Calculated properties

[DFT-PBEsol] Mn3B4 in Immm, -0.8% biaxial strain in the (100) plane: total magnetic moment per atom = 0.63 μB/atom